crystal  symmetry  method  remark  calculated band gap [eV]
ordered In<sub>0.5</sub>Al<sub>0.5</sub>As<sub>0.5</sub>Sb<sub>0.5</sub>  #25  AM05  -  0.20
Cu2STe  R3m  HISS+SOC  -  0.00
Au<sub>2</sub>AsPO<sub>8</sub>  #5  DFT-LDA  -  1.75
PbSi<sub>3</sub>CGe<sub>3</sub>  #25  GFN1-xTB (tight binding)  doubtful: so small a gap may close between the k-points  0.09